{"formula": "BaSr6Ta4V2O21", "sg": "C2", "xc": "r2SCAN", "magnetic moment [μB per atom]": 0.00}